Calculated properties

Q: What does DFT (r2SCAN) give for Sc3Hf2N4 (C2/m)?
A: The interband ε2 (3 eV) is 5.0 and the interband ε2 (5 eV) is 5.1.

Task: estimate the DFT (r2SCAN) result for Sr2CaMg9 (R-3m).
Answer: interband ε2 (0.5 eV) 87, interband ε2 (0.75 eV) 56, interband ε2 (1 eV) 37, interband ε2 (1.25 eV) 20, interband ε2 (1.5 eV) 12 and interband ε2 (2 eV) 10

Q: What does DFT (r2SCAN) give for titanium monosulphide (TiS) (P-6m2)?
A: The interband ε2 (0.5 eV) is 22, the interband ε2 (0.75 eV) is 20, the interband ε2 (1 eV) is 21, the interband ε2 (1.25 eV) is 28, the interband ε2 (1.5 eV) is 25 and the interband ε2 (2 eV) is 17.

Q: What does DFT (r2SCAN) give for YV6Sn4Ge2 (P6/mmm)?
A: The interband ε2 (3 eV) is 16 and the interband ε2 (5 eV) is 14.

Task: estimate the DFT (r2SCAN) result for Sr2RhIrAl4 (Amm2).
Answer: interband ε2 (3 eV) 6.4 and interband ε2 (5 eV) 5.0

Q: What does DFT (r2SCAN) give for YPtCuSi2 (I-4m2)?
A: The interband ε2 (3 eV) is 13 and the interband ε2 (5 eV) is 8.3.

Task: estimate the r2SCAN+rVV10 result for Ca3Zn2Sb4 (C2/m).
Answer: interband ε2 (3 eV) 21 and interband ε2 (5 eV) 7.3

Q: What does DFT (r2SCAN) give for Sr2Cu4Ga3Ge (P-4m2)?
A: The interband ε2 (0.5 eV) is 71, the interband ε2 (0.75 eV) is 56, the interband ε2 (1 eV) is 33, the interband ε2 (1.25 eV) is 29, the interband ε2 (1.5 eV) is 29 and the interband ε2 (2 eV) is 13.

Q: What does DFT (r2SCAN) give for Ti6MoPd (I4/mmm)?
A: The interband ε2 (0.5 eV) is 88, the interband ε2 (0.75 eV) is 70, the interband ε2 (1 eV) is 48, the interband ε2 (1.25 eV) is 33, the interband ε2 (1.5 eV) is 29 and the interband ε2 (2 eV) is 24.

Task: estimate the DFT (r2SCAN) result for Ta2Fe5SiB2 (P4/mbm).
Answer: interband ε2 (0.5 eV) 10, interband ε2 (0.75 eV) 14, interband ε2 (1 eV) 21, interband ε2 (1.25 eV) 20, interband ε2 (1.5 eV) 23 and interband ε2 (2 eV) 23

Q: What does DFT (r2SCAN) give for MgZrCu2 (P6_3/mmc)?
A: The interband ε2 (3 eV) is 11 and the interband ε2 (5 eV) is 11.

Task: estimate the DFT (r2SCAN) result for Ba3Cu2Sn7 (Cmmm).
Answer: interband ε2 (0.5 eV) 87, interband ε2 (0.75 eV) 55, interband ε2 (1 eV) 36, interband ε2 (1.25 eV) 29, interband ε2 (1.5 eV) 23 and interband ε2 (2 eV) 16

Q: What does DFT (r2SCAN) give for Pt3CuZn2 (P4/mmm)?
A: The interband ε2 (3 eV) is 11 and the interband ε2 (5 eV) is 5.6.

Q: What does DFT (r2SCAN) give for BaAu4As3 (P4/mmm)?
A: The interband ε2 (3 eV) is 10 and the interband ε2 (5 eV) is 6.0.

Q: What does DFT (r2SCAN) give for La2NiIr3Ga4 (P-4m2)?
A: The interband ε2 (0.5 eV) is 76, the interband ε2 (0.75 eV) is 52, the interband ε2 (1 eV) is 33, the interband ε2 (1.25 eV) is 24, the interband ε2 (1.5 eV) is 23 and the interband ε2 (2 eV) is 18.

Q: What does DFT (r2SCAN) give for Sc2Mg2Au3 (R-3m)?
A: The interband ε2 (0.5 eV) is 41, the interband ε2 (0.75 eV) is 46, the interband ε2 (1 eV) is 55, the interband ε2 (1.25 eV) is 41, the interband ε2 (1.5 eV) is 26 and the interband ε2 (2 eV) is 16.

Q: What does DFT (r2SCAN) give for Ni5AlP2 (Immm)?
A: The interband ε2 (3 eV) is 8.7 and the interband ε2 (5 eV) is 8.3.

Task: estimate the DFT (r2SCAN) result for Ca2RhPd3As4 (P-4m2).
Answer: interband ε2 (0.5 eV) 73, interband ε2 (0.75 eV) 49, interband ε2 (1 eV) 34, interband ε2 (1.25 eV) 24, interband ε2 (1.5 eV) 20 and interband ε2 (2 eV) 10

Q: What does DFT (r2SCAN) give for Li3PrSb2 (P-3m1)?
A: The interband ε2 (3 eV) is 11 and the interband ε2 (5 eV) is 10.

Q: What does DFT (r2SCAN) give for RhIn4 (P4/mmm)?
A: The interband ε2 (3 eV) is 10 and the interband ε2 (5 eV) is 5.3.

Q: What does DFT (r2SCAN) give for Ti3Zn3O (Fd-3m)?
A: The interband ε2 (3 eV) is 16 and the interband ε2 (5 eV) is 9.4.

Q: What does DFT (r2SCAN) give for MnPt6Al (P4/mmm)?
A: The interband ε2 (0.5 eV) is 37, the interband ε2 (0.75 eV) is 43, the interband ε2 (1 eV) is 35, the interband ε2 (1.25 eV) is 29, the interband ε2 (1.5 eV) is 25 and the interband ε2 (2 eV) is 26.

Task: estimate the DFT (r2SCAN) result for Ta2Nb2Ru (I4/mmm).
Answer: interband ε2 (3 eV) 18 and interband ε2 (5 eV) 17

Task: estimate the r2SCAN+rVV10 result for Zr2PS2 (R-3m).
Answer: interband ε2 (0.5 eV) 0.05, interband ε2 (0.75 eV) 1.3, interband ε2 (1 eV) 4.0, interband ε2 (1.25 eV) 9.6, interband ε2 (1.5 eV) 17 and interband ε2 (2 eV) 6.9